Computed values

- Ru(EtCp)2 adsorbed on fluorinated bixbyite Y2O3(111), with 3.1 bridging F per nm², 0.52 intact molecules per nm²: ωB97M-V//r2SCAN+rVV10 (remark: not checked against measurements) electronic adsorption energy ΔE_ads, exothermic negative -1.37 eV
- MeSH adsorbed on Si(111), with one H on each top Si atom, 0.87 intact molecules per nm²: r2SCAN+rVV10 (remark: not checked against measurements) electronic adsorption energy ΔE_ads, exothermic negative -0.20 eV
- Rh(acac)(CO)2 adsorbed on Si-precovered Rh(211) (4.5 Si/nm²), 1.78 nm² cell, acac: acetylacetonate: optB88-vdW//rev-vdW-DF2 (remark: the same calculation in rev-vdW-DF2 missed its lab check on clean surfaces) adsorbate binding energy (negative = attractive) -3.44 eV
- HNMe2 adsorbed on α-cristobalite SiO2(101) with 4.9 Si-H per nm², 0.61 intact molecules per nm²: rev-vdW-DF2//r2SCAN+rVV10 (remark: not checked against measurements) electronic adsorption energy ΔE_ads, exothermic negative -0.37 eV
- Ir(EtCp)(cod) adsorbed on Ir(111) precovered with 5.6 CO per nm², 1.61 nm² cell, cod: 1,5-cyclooctadiene: r2SCAN+rVV10//rev-vdW-DF2 (remark: the same calculation in rev-vdW-DF2 missed its lab check on clean surfaces) adsorbate binding energy (negative = attractive) -1.77 eV, coverage-induced change in adsorption energy from the clean surface (positive if weaker) -0.11 eV
- AlEt3/Al(111) (clean surface), 0.91 intact molecules per nm²: vdW-DF2 (remark: the same calculation in r2SCAN+rVV10 missed its lab check; counts from the monomer, though the vapour can be largely dimers) electronic adsorption energy ΔE_ads, exothermic negative -0.65 eV
- Zr(NEtMe)4 adsorbed on bare TiN(111), ending in Ti, 0.68 intact molecules per nm²: r2SCAN+rVV10 (remark: this method missed its lab check; the slab's magnetism is unchecked; the slab's magnetism is probably much exaggerated; at best metastable, as a reacted form is lower in r2SCAN+rVV10) electronic adsorption energy ΔE_ads, exothermic negative -3.52 eV
- NiCl2* on Al/Ni-terminated NiAl(110) precovered with 7.5 CH3/nm², lateral cell area: 0.94 nm²: rev-vdW-DF2 (remark: this method missed its lab check on clean surfaces; the layer rearranges into a higher form than its reference, and a lower one may exist; the layer has a lower arrangement that the search missed) adsorbate binding energy (negative = attractive) -2.45 eV, coverage-induced change in adsorption energy from the clean surface (positive if weaker) 0.65 eV
- Ni(acac)2 adsorbed on Ni/Si-terminated NiSi(111) precovered with 3.9 I per nm², 1.54 nm² cell, acac: acetylacetonate: rev-vdW-DF2 (remark: this method missed its lab check on clean surfaces) adsorbate binding energy (negative = attractive) -2.07 eV
- HCOOH adsorbed on Ru(0001) precovered with 1.3 dmpd per nm², 1.59 nm² cell, dmpd: 2,4-dimethylpentadienyl: RPBE//rev-vdW-DF2 (remark: the same calculation in rev-vdW-DF2 missed its lab check on clean surfaces) adsorbate binding energy (negative = attractive) -0.10 eV
- Si3H8 adsorbed on the Si-terminated CoSi2(111) surface pre-covered by 5.4 Co nm⁻², lateral cell area: 1.12 nm²: r2SCAN+rVV10//rev-vdW-DF2 (remark: the same calculation in rev-vdW-DF2 missed its lab check on clean surfaces; may include the slab's own magnetism; a pose with a barely broken bond is lower; an adsorbed state may be short-lived; it may split as it lands) adsorbate binding energy (negative = attractive) -3.16 eV
- WCl5 on an a-HfO2 slab with a surface density of 6.7 F per nm², 0.84 intact molecules per nm²: rev-vdW-DF2//r2SCAN+rVV10 (remark: not checked against measurements; one small patch, and a learned potential made the glass; the surface is metastable, as it has a lower form; a bond of the surface opens) electronic adsorption energy ΔE_ads, exothermic negative -1.57 eV
- CO2 adsorbed on a free monolayer of WS2, coverage 0.72 per nm², intact: rev-vdW-DF2//r2SCAN+rVV10 (remark: not checked against measurements) electronic adsorption energy ΔE_ads, exothermic negative -0.15 eV
- SiHCl3 adsorbed at the bare (110) facet of GaAs, 0.74 intact molecules per nm²: r2SCAN+rVV10 (remark: this method missed its lab check; at best metastable, as a reacted form is lower in r2SCAN+rVV10) electronic adsorption energy ΔE_ads, exothermic negative -0.49 eV
- SiH3Cl adsorbed on Si-terminated MnP-type RhSi(011) (axes b < a < c) precovered with 20.2 Rh per nm², 1.58 nm² cell: rev-vdW-DF2 (remark: this method missed its lab check on clean surfaces; an adsorbed state may be short-lived; it may split as it lands) adsorbate binding energy (negative = attractive) -0.67 eV
- SiH2I2 adsorbed on Si-terminated IrSi(011) (axes b < a < c) precovered with 5.1 F per nm², 1.57 nm² cell: optB88-vdW//rev-vdW-DF2 (remark: the same calculation in rev-vdW-DF2 missed its lab check on clean surfaces; it may split as it lands) adsorbate binding energy (negative = attractive) -1.01 eV
- CF2 adsorbed on Cl-terminated Ge(111), with one Cl on each top Ge atom, 0.80 intact molecules per nm²: ωB97M-V//r2SCAN+rVV10 (remark: not checked against measurements; at best metastable, as a reacted form is lower in r2SCAN+rVV10) electronic adsorption energy ΔE_ads, exothermic negative -0.12 eV
- Si2H6 adsorbed on bare wurtzite ZnO(10-10), coverage 0.75 per nm², intact: rev-vdW-DF2//r2SCAN+rVV10 (remark: not checked against measurements; at best metastable, as a reacted form is lower in r2SCAN+rVV10) electronic adsorption energy ΔE_ads, exothermic negative -0.67 eV
- atomic N adsorbed on bare GaP(110), coverage 0.80 per nm²: rev-vdW-DF2//r2SCAN+rVV10 (remark: the same calculation in r2SCAN+rVV10 missed its lab check; a bond of the surface opens) electronic adsorption energy ΔE_ads, exothermic negative -3.87 eV, adsorption energy relative to ½ N2 1.28 eV
- Ni(CH2CHCH2)2 adsorbed on the Al-terminated Ni2Al3(10-11) surface: rev-vdW-DF2 (remark: this method missed its lab check; some starts fell apart, so it may be short-lived) adsorbate binding energy (negative = attractive) -3.34 eV, formation energy relative to Ni(s), CH4(g) and H2(g) 3.98 eV
- PtF6 on the Si-terminated PtSi(011) surface (axes b < a < c) with a precoverage of 5.7 I per nm², lateral cell area: 1.58 nm²: optB88-vdW//rev-vdW-DF2 (remark: the same calculation in rev-vdW-DF2 missed its lab check on clean surfaces; the surface itself rearranges; includes a transfer of charge that depends on the cell, and is probably overstated; an adsorbed state may be short-lived; only a state on top of the layer, and a chemisorbed one may have been missed) adsorbate binding energy (negative = attractive) -2.88 eV
- SiH2(NEt2)2 adsorbed on bare hexagonal La2O3(0001), 0.62 intact molecules per nm²: ωB97M-V//r2SCAN+rVV10 (remark: not checked against measurements) electronic adsorption energy ΔE_ads, exothermic negative -2.05 eV
- F* on Si-terminated Mo3Si(110) pre-covered with 5.9 F nm⁻², lateral cell area: 1.35 nm²: rev-vdW-DF2 (remark: this method missed its lab check on clean surfaces) adsorbate binding energy (negative = attractive) -4.41 eV, coverage-induced change in adsorption energy from the clean surface (positive if weaker) 0.68 eV
- iPrOH adsorbed on chlorinated rutile TiO2(110), with 2.6 terminal Cl and 2.6 bridging Cl per nm², coverage 0.87 per nm², intact: ωB97M-V//r2SCAN+rVV10 (remark: not checked against measurements; depends on the slab's thickness) electronic adsorption energy ΔE_ads, exothermic negative -1.72 eV
- SiH2I2 adsorbed on Si-terminated NiSi2(111) precovered with 7.8 CO per nm², 1.15 nm² cell: rev-vdW-DF2 (remark: this method missed its lab check on clean surfaces; the surface itself rearranges; the layer rearranges into a lower form than its reference; the layer has a lower arrangement that the search missed; the layer is metastable) adsorbate binding energy (negative = attractive) -0.49 eV, coverage-induced change in adsorption energy from the clean surface (positive if weaker) 0.05 eV
- Al(N(CH3)2)3 adsorbed on Al/Sc-terminated Al3Sc(111) precovered with 2.5 (Cp) per nm², 2.03 nm² cell: r2SCAN+rVV10//rev-vdW-DF2 (remark: the same calculation in rev-vdW-DF2 missed its lab check on clean surfaces; the surface itself rearranges) adsorbate binding energy (negative = attractive) -1.18 eV, coverage-induced change in adsorption energy from the clean surface (positive if weaker) 0.95 eV
- Si2H6 on Ru/Si-terminated CsCl-type RuSi(110) precovered with 14.4 Si atoms per square nanometre, lateral cell area: 0.97 nm²: r2SCAN+rVV10//rev-vdW-DF2 (remark: the same calculation in rev-vdW-DF2 missed its lab check on clean surfaces) adsorbate binding energy (negative = attractive) -0.35 eV
- AsH3 adsorbed at the bare (110) facet of InP, 0.68 intact molecules per nm²: HSE06-D3//r2SCAN+rVV10 (remark: the same calculation in r2SCAN+rVV10 missed its lab check) electronic adsorption energy ΔE_ads, exothermic negative -0.80 eV
- NF3 adsorbed on the hydroxylated bixbyite In2O3 (111) surface (3.4 bridging OH nm⁻²), 0.56 intact molecules per nm²: RPBE-D3//r2SCAN+rVV10 (remark: not checked against measurements; at best metastable, as a reacted form is lower in r2SCAN+rVV10) electronic adsorption energy ΔE_ads, exothermic negative -0.15 eV
- pyridine adsorbed on β-Si3N4(0001) with 6.0 Si-H and 6.0 NH per nm², 0.67 intact molecules per nm²: rev-vdW-DF2//r2SCAN+rVV10 (remark: not checked against measurements) electronic adsorption energy ΔE_ads, exothermic negative -0.46 eV
- (CH3)3CNH2 on Mo(110) at an initial Cp coverage of 2.3 nm⁻², lateral cell area: 1.75 nm²: RPBE//rev-vdW-DF2 (remark: the same calculation in rev-vdW-DF2 missed its lab check on clean surfaces) adsorbate binding energy (negative = attractive) 0.40 eV
- SiH3(NMe2) adsorbed on hydroxylated monoclinic ZrO2(-111), with 2.3 terminal OH, 2.3 bridging OH and 2.3 H2O per nm², 0.75 intact molecules per nm²: rev-vdW-DF2//r2SCAN+rVV10 (remark: not checked against measurements) electronic adsorption energy ΔE_ads, exothermic negative -0.69 eV